formula	symmetry	system	functional	result
gallium ruthenium oxide (GaRuO₄)	Cmmm, no. 65	-	r2SCAN meta-GGA	enthalpy of formation -1.45 eV atom⁻¹
Mn₄Pd₃Pt intermetallic	I4/mmm, no. 139	(112) surface	r2SCAN meta-GGA	E_surf 1.89 J/m²